crystal, functional, remark, calculated forbidden gap width of the dielectric [eV]
Si–P0.9Si0.1O2.45 interface, dielectric-dependent PBE0, a learned potential made the glass; this method failed its lab check, 9.252